Compound & Symmetry & System & experiment & Method & Result \\
\hline
MgAgSb & I-4c2 & - & - & r²SCAN, harmonic & lowest Γ-point optical phonon frequency (r2SCAN, negative if imaginary) 16 cm^-1; r2SCAN wavenumber of the highest optical mode at Γ excluding the non-analytical term 246 cm^-1; lowest cell-doubling phonon frequency (r2SCAN, negative if imaginary) 27 cm^-1; max. imag. phonon freq. (r2SCAN, listed as negative, 0 if none) 0 cm^-1; highest phonon frequency calculated with r2SCAN 246 cm^-1; mode-averaged phonon frequency ω_avg from the r2SCAN meta-GGA 121 cm^-1 \\
ordered CdSe0.5S0.5 & P3m1 & - & - & HSE06 & computed minimum vertical gap between the valence and conduction bands 1.69 eV; calculated density 5.13 g/cm³; energy relative to competing phases 8 meV atom⁻¹ \\
MgGaAlTe4 & I-4 & - & - & r²SCAN & compression modulus 30 GPa \\
Ti3WN4 & Pm-3m & - & - & r²SCAN & formation energy from the elements -1.45 eV/atom \\
YB2C2 & P4/mbm & - & - & optB86b-vdW & formation energy from the elements -0.52 eV/atom \\
(001) Fe5Sn surface & Cmmm & - & - & r²SCAN+rVV10 & surface energy σ 2.01 J/m^2 \\
AgInGeSe4 & I-4 & - & - & HSE06 & lattice thermal conductivity along the a axis at room temperature from the Boltzmann transport equation with HSE06 2.32 W m⁻¹ K⁻¹; b-axis lattice thermal conductivity at room temperature (HSE06, phonon BTE) 2.32 W m⁻¹ K⁻¹; κL,c (300 K, BTE, HSE06) 2.35 W m⁻¹ K⁻¹; phonon MFP at 50% of cumulative κL at room temperature from the HSE06 Boltzmann transport equation 81.1 nm; average isotopically pure lattice thermal conductivity at room temperature (BTE, HSE06) 2.34 W m⁻¹ K⁻¹; proportion of heat-carrying phonon scattering due to 4-phonon interactions at room temperature (Peierls-Boltzmann equation, HSE06 hybrid functional) 14.7 % \\
KAs & P2_12_12_1 & - & formation enthalpy = -102.9 kJ/mol (298 K) & HSE06 & formation energy from the elements -0.50 eV/atom \\
Sc3SnSb2 & Cmcm & - & - & r²SCAN & calculated density 5.51 g/cm³; energy relative to competing phases 18 meV atom⁻¹; cohesive energy per atom 4.37 eV/atom; density of states at the Fermi level 0.31 per eV per atom \\
(111) MgCr2Te4 surface & Fd-3m & - & - & r²SCAN & surface energy σ 0.60 J/m^2 \\
(131) SrIrAs2 surface & Cmcm & - & - & r²SCAN & surface energy σ 0.76 J/m^2 \\
(10-12) Ni4Nb2O9 surface & P-3c1 & - & - & r²SCAN+U & ionization potential (IP) 6.61 eV \\
Mg5Ta3N8 & R-3m & - & - & r²SCAN & lowest plasma energy ħω_p over all polarisations 2.70 eV; intermediate-to-maximum principal plasma frequency ratio 1; flat-surface solar absorptance 69 %; daylight transmittance at a film thickness of 10 nm 78 %; quasi-static Q_LSPR (−ε1/ε2) at 633 nm 0.00; R at 633 nm 17 % \\
ordered Ga0.75Al0.25P & I-42m & - & - & r²SCAN & atomic volume 20.3 Å3/atom \\
(111) Sc3In5 surface & Cmmm & - & - & r²SCAN & surface energy σ 1.00 J/m^2 \\
LiY3Te4 & I4/mmm & wavelength: 633, thickness: 10 & - & PBEsol & a* (+ red, − green) 1; yellowness (b*) -9; CIE 1976 a,b chroma 9; flat-surface solar absorptance 62 %; daylight transmittance at a film thickness of 10 nm 64 %; spectral width of the hyperbolic region 0.19 eV \\